When Sb<sub>Te</sub> in a sheet of S<sub>4</sub>TeZr (site fraction 1/6) is calculated with HLE16, the computed maximum gap around the Fermi energy is 1.133 eV and the computed highest occupied to lowest unoccupied eigenvalue gap is 0.000 eV. We ran hybrid DFT (HSE06) on Sc2Te3 [P-1] and found that its computed maximum gap around the Fermi energy is 0.838 eV and its computed highest occupied to lowest unoccupied eigenvalue gap is 0.838 eV. We ran optB86b-vdW on Na substituting for Li (site 1 of 2) in Li2BeSiTe4 [I-4] (1 in 8) and found that its computed maximum gap around the Fermi energy is 1.530 eV and its computed highest occupied to lowest unoccupied eigenvalue gap is 1.530 eV. When tetragonal Pb<sub>4</sub>SSe<sub>3</sub> [P4/mmm, #123] is calculated with hybrid DFT (HSE06), the computed maximum gap around the Fermi energy is 0.828 eV and the computed highest occupied to lowest unoccupied eigenvalue gap is 0.828 eV. When Li<sub>Zn</sub> (site 1 of 4) in orthorhombic SeTe<sub>5</sub>Zn<sub>6</sub> [Pmm2, #25] (site fraction 1/12) is calculated with GAM, the computed maximum gap around the Fermi energy is 1.289 eV and the computed highest occupied to lowest unoccupied eigenvalue gap is 0.000 eV. When W<sub>Mo</sub> in monoclinic MoO<sub>2</sub>Rb<sub>2</sub>S<sub>2</sub> [C2/c, #15] (site fraction 1/4) is calculated with TASK, the computed maximum gap around the Fermi energy is 3.062 eV and the computed highest occupied to lowest unoccupied eigenvalue gap is 3.062 eV. We ran hybrid DFT (HSE06) on a neutral Zn vacancy (site 1 of 2) in CdHgZnSe3 [P1] (24-atom cell) and found that its computed maximum gap around the Fermi energy is 1.147 eV and its computed highest occupied to lowest unoccupied eigenvalue gap is 0.000 eV. We ran AM05 on neutral V<sub>In</sub> (site 1 of 3) in monoclinic GaIn<sub>3</sub>S<sub>4</sub> [Pm, #6] (simulation box of 32 atoms) and found that its computed maximum gap around the Fermi energy is 0.598 eV and its computed highest occupied to lowest unoccupied eigenvalue gap is 0.094 eV. When hexagonal SeTeTlY [P-6m2, #187] is calculated with GW (G0W0 from r²SCAN), the computed maximum gap around the Fermi energy is 1.610 eV and the computed highest occupied to lowest unoccupied eigenvalue gap is 1.610 eV. We ran hybrid DFT (HSE06) on neutral v<sub>Se</sub> (site 1 of 5) in a sheet of S<sub>3</sub>Se<sub>5</sub>Sn<sub>2</sub>V<sub>2</sub> (simulation box of 36 atoms) and found that its computed maximum gap around the Fermi energy is 0.936 eV, its total spin moment m<sub>s</sub> of the cell is 8 Bohr magnetons and its maximum local spin moment is 1.601 Bohr magnetons. We ran DFT (PBEsol) on Sn<sub>I</sub> (site 3 of 4) in triclinic AuI<sub>4</sub>KO<sub>12</sub> [P1, #1] (Sn doping level: 12.5%) and found that its computed maximum gap around the Fermi energy is 1.567 eV and its computed highest occupied to lowest unoccupied eigenvalue gap is 0.244 eV. When ordered WS0.5Se0.5Te [P3m1] is calculated with HSE06+D3(BJ), the computed maximum gap around the Fermi energy is 0.731 eV and the computed highest occupied to lowest unoccupied eigenvalue gap is 0.731 eV. We ran GW (G0W0 from r²SCAN) on rhombohedral BiI<sub>6</sub>K<sub>2</sub>Rb [R3, #146] and found that its computed maximum gap around the Fermi energy is 5.019 eV and its computed highest occupied to lowest unoccupied eigenvalue gap is 5.019 eV. We ran hybrid DFT (HSE06) on neutral V<sub>S</sub> in monoclinic FNaO<sub>4</sub>SZn [C2/c, #15] (simulation box of 32 atoms) and found that its computed maximum gap around the Fermi energy is 2.972 eV, its computed highest occupied to lowest unoccupied eigenvalue gap is 2.972 eV, its total spin moment m<sub>s</sub> of the cell is 6 Bohr magnetons and its maximum local spin moment is 1.506 Bohr magnetons. We ran DFT-LDA on neutral V<sub>In</sub> in monoclinic AlI<sub>4</sub>In [P2<sub>1</sub>/m, #11] (simulation box of 24 atoms) and found that its computed maximum gap around the Fermi energy is 2.450 eV and its computed highest occupied to lowest unoccupied eigenvalue gap is 0.076 eV. We ran r²SCAN+D3(BJ)-ATM on N<sub>O</sub> (site 1 of 3) in monoclinic IrO<sub>8</sub>S<sub>2</sub> [C2/m, #12] (site fraction 1/24) and found that its computed maximum gap around the Fermi energy is 1.413 eV and its computed highest occupied to lowest unoccupied eigenvalue gap is 0.139 eV. When Bi<sub>Po</sub> in tetragonal Cd<sub>2</sub>PoS [I-42d, #122] (site fraction 1/8) is calculated with hybrid DFT (HSE06), the computed maximum gap around the Fermi energy is 0.304 eV, the computed highest occupied to lowest unoccupied eigenvalue gap is 0.304 eV, the total spin moment m<sub>s</sub> of the cell is 1 Bohr magnetons and the maximum local spin moment is 0.278 Bohr magnetons. We ran rev-vdW-DF2 on Ti<sub>Hf</sub> in a sheet of HfS<sub>2</sub> (hafnium(IV) sulfide) (Ti doping level: 25%) and found that its computed maximum gap around the Fermi energy is 0.736 eV and its computed highest occupied to lowest unoccupied eigenvalue gap is 0.736 eV. We ran PBE0 on neutral V<sub>Zn</sub> (site 3 of 5) in monoclinic MgS<sub>2</sub>Se<sub>4</sub>Zn<sub>5</sub> [Cm, #8] (simulation box of 24 atoms) (remark: doubtful: the run may have ended in a false, metastable or unconverged electronic or spin state) and found that its computed maximum gap around the Fermi energy is 2.719 eV, its computed highest occupied to lowest unoccupied eigenvalue gap is 0.000 eV, its total spin moment m<sub>s</sub> of the cell is 0.500 Bohr magnetons and its maximum local spin moment is 0.164 Bohr magnetons. When orthorhombic SrSc<sub>2</sub>O<sub>4</sub> (strontium scandate) [Cmcm, #63] is calculated with B3LYP, the computed maximum gap around the Fermi energy is 4.803 eV and the computed highest occupied to lowest unoccupied eigenvalue gap is 4.803 eV. When neutral Zn<sub>Sn</sub> in rhombohedral CdO<sub>8</sub>Sn<sub>2</sub>Zn<sub>3</sub> [R-3m, #166] (simulation box of 28 atoms) is calculated with HSEsol (remark: doubtful), the computed maximum gap around the Fermi energy is 0.875 eV. We ran r²SCAN+rVV10 on Te<sub>Se</sub> (site 1 of 2) in monoclinic Pb<sub>8</sub>S<sub>5</sub>Se<sub>3</sub> [P2/m, #10] (site fraction 1/6) and found that its computed maximum gap around the Fermi energy is 0.545 eV and its computed highest occupied to lowest unoccupied eigenvalue gap is 0.545 eV. When ZrTiGe2O8 [P2] is calculated with hybrid DFT (HSE06), the computed maximum gap around the Fermi energy is 4.388 eV and the computed highest occupied to lowest unoccupied eigenvalue gap is 4.388 eV. When Lu<sub>Bi</sub> in tetragonal Bi<sub>2</sub>O<sub>2</sub>Te (bismuth oxytelluride) [I4/mmm, #139] (site fraction 1/10) is calculated with DFT (r2SCAN), the computed maximum gap around the Fermi energy is 0.416 eV and the computed highest occupied to lowest unoccupied eigenvalue gap is 0.416 eV.